Computed values

Calculations on WHfO4 [#65] (biaxially strained by +1.2% in the (001) plane) with PBE yield a distance from tungsten to the furthest atom in its first coordination sphere of 2.075 angstrom and a perpendicular strain ε⊥ along the (001) normal of -1.346 %.
With r2SCAN, we obtain for WHf2SiO8 [#6] (at 3 GPa) a distance from tungsten to the furthest atom in its first coordination sphere of 2.077 angstrom and a volume change of -1.139 %.